{"compound": "germanium in place of an zirconium atom in amorphous ZrB2", "system": "mean over sites", "method": "PBEsol on r2SCAN geometries", "remark": "not checked against measurements; a learned potential made the glass; some hops end in hardly any well; some hops differ from the host atom's; only 2 sites gave a value; sites were chosen for an easy hop of the host's atom", "activation energy offset from zirconium self-diffusion by vacancy hopping (migration energy difference minus vacancy binding energy) [eV]": -1.05}
{"compound": "silicon in place of an zirconium atom in amorphous Ru50Zr50", "system": "mean over sites", "method": "PBEsol on r2SCAN geometries", "remark": "the same calculation in r2SCAN missed its lab check; a learned potential made the glass; only 1 site gave a value; sites were chosen for an easy hop of the host's atom", "activation energy offset from zirconium self-diffusion by vacancy hopping (migration energy difference minus vacancy binding energy) [eV]": -0.13}